compound & system & functional & remark & d$_{min}$(H_molecule–Si_surface) [Å] & vertical position of the precursor's Ru atom relative to the topmost non-hydrogen atom of the unperturbed layer, positive above [Å] & net QTAIM (Bader) charge of the adsorbed species [e] \\
\hline
methyl-terminated amorphous SiO$_{2}$ with residual OH (2.8 Si-CH$_{3}$ and 1.4 OH per nm²), a model of SiOCH & tricarbonyl(trimethylenemethane)ruthenium adsorbed on a full inhibitor layer of butanoic acid (bound by nPrCOOH + OH* → C4H7O2* + H2O; 0.7 per nm²), 1.45 nm² cell & r2SCAN+rVV10 & one patch of a glass that a learned potential made; the slab may have a lower form & 2.94 & 1.0 & -0.01 \\